1. the gas-phase silylation RuCl4 + SiHCl3 → Ru(SiCl3)Cl3 + HCl: r2SCAN-D4//ωB97X-D3(BJ) (remark: not checked against measurements; a ground state's spin is unsure) H(TS) − H(separated reactants) at 298 K on the singlet (S = 0) surface 78.1 kJ mol⁻¹
2. the gas-phase ligand exchange RhCl3 + SiH2Cl2 → RhHCl2 + SiHCl3: ωB97M-V//ωB97X-D3(BJ) (remark: not checked against measurements; a ground state's spin is unsure) H(TS) − H(separated reactants) at 298 K on the singlet (S = 0) surface -71.3 kJ mol⁻¹
3. homogeneous gas-phase protolytic reaction between Al(C2H5)3 and HBr producing Al(C2H5)2Br and C2H6: CCSD(T)//ωB97X-D3(BJ) (remark: the same calculation in ωB97M-V missed its lab check on activation energies; its basis overbinds saddles with such heavy atoms, so the barrier is probably too low) H(TS) − H(separated reactants) at 298 K on the singlet (S = 0) surface -8.8 kJ mol⁻¹